With r²SCAN+rVV10, we obtain for CsNa2PS4 (Pmn21) a G-modulus of 10.1 GPa and an elastic modulus of 26.2 GPa.